{"formula": "stack of Al2O3 on In-terminated InAs(001)", "case": "interface 2, the lower cation-terminated (001) face of InAs against Al2O3", "xc": "HISS", "remark": "one small model of the interface; the same calculation in HSE06 missed its lab check", "valence band discontinuity, E_v(InAs) − E_v(amorphous Al2O3) [eV]": 2.34, "conduction band offset, E_C(a-Al2O3) − E_C(InAs) [eV]": 3.62}